Task: estimate the r2SCAN+rVV10 result for PbCd3Ca4 [I4/mmm].
Answer: ρ 5.29 g/cm^3, signed distance to the hull of all other phases (positive above) 21 meV per atom, atomisation energy per atom 2.47 eV atom⁻¹ and total density of states (TDOS) at E_F 0.44 per eV per atom

Q: What does r2SCAN+rVV10 give for SnSe2 [Fdd2]?
A: The ρ is 4.49 g/cm^3, the signed distance to the hull of all other phases (positive above) is 84 meV per atom and the atomisation energy per atom is 3.32 eV atom⁻¹.
Experiment gives SnSe2 (P-3m1) a cohesive energy of 3.03 eV per atom (heats of formation). Experiment gives SnSe2 (trigonal, P-3m1) a density of 6.01 g/cm³.

Q: What does DFT (r2SCAN) give for Fe8Mn [Fmmm]?
A: The ρ is 7.77 g/cm^3, the signed distance to the hull of all other phases (positive above) is 50 meV per atom, the atomisation energy per atom is 4.46 eV atom⁻¹ and the total density of states (TDOS) at E_F is 0.77 per eV per atom.

Task: estimate the DFT (r2SCAN) result for CuSc3O [Cmcm].
Answer: ρ 4.44 g/cm^3, signed distance to the hull of all other phases (positive above) 60 meV per atom, atomisation energy per atom 5.18 eV atom⁻¹ and total density of states (TDOS) at E_F 0.93 per eV per atom